{"compound": "hexagonal MoSe2 (2H, P63/mmc) with 6.25% Cl occupancy of the Se site (2.0×10²¹ Cl atoms/cm³)", "system": "bulk layered host at its undoped r2SCAN+rVV10 lattice constants, regularly spaced neutral dopants, without spin-orbit effects", "method": "HSE06 on r2SCAN+rVV10 geometries", "remark": "not checked against measurements; its carriers are neither clearly free nor bound", "energy of the conduction valley at 0.25 of the way from K to H relative to the band edge (undoped host) [eV]": 0.171, "depth of the valence valley at K below the valence band edge (undoped host) [eV]": 0.274, "change on doping in the depth of the valence valley at K below the valence band edge [eV]": -0.036}
{"compound": "hexagonal MoSe2 (2H, P63/mmc) with 6.25% Br occupancy of the Se site (2.0×10²¹ Br atoms/cm³)", "system": "bulk layered host at its undoped r2SCAN+rVV10 lattice constants, regularly spaced neutral dopants, without spin-orbit effects", "method": "TASK on r2SCAN+rVV10 geometries", "remark": "not checked against measurements; its carriers are neither clearly free nor bound", "energy of the conduction valley at 0.25 of the way from K to H relative to the band edge (undoped host) [eV]": 0.032, "depth of the valence valley at K below the valence band edge (undoped host) [eV]": 0.330, "change on doping in the depth of the valence valley at K below the valence band edge [eV]": -0.038}
{"compound": "hexagonal WS2 (2H, P63/mmc) with 6.25% N occupancy of the S site (2.3×10²¹ N atoms/cm³)", "system": "bulk layered host at its undoped r2SCAN+rVV10 lattice constants, regularly spaced neutral dopants, without spin-orbit effects", "method": "HSE06 on r2SCAN+rVV10 geometries", "remark": "not checked against measurements; its carriers are neither clearly free nor bound", "energy of the conduction valley at 0.25 of the way from K to H relative to the band edge (undoped host) [eV]": 0.126, "change on doping in the energy of the conduction valley at 0.25 of the way from K to H relative to the band edge [eV]": -0.287}
{"compound": "2H-WSe2 (P63/mmc) with As on 1% of the Se sites (3.2×10²⁰ cm⁻³)", "system": "bulk layered crystal, periodic array of neutral dopants, at the undoped r2SCAN+rVV10 lattice, no spin-orbit coupling", "method": "r2SCAN on r2SCAN+rVV10 geometries", "remark": "not checked against measurements", "energy of the conduction valley at 0.25 of the way from K to H relative to the band edge (undoped host) [eV]": 0.255, "change on doping in the energy of the conduction valley at 0.25 of the way from K to H relative to the band edge [eV]": -0.002, "depth of the valence valley at K below the valence band edge (undoped host) [eV]": 0.225, "change on doping in the depth of the valence valley at K below the valence band edge [eV]": -0.014}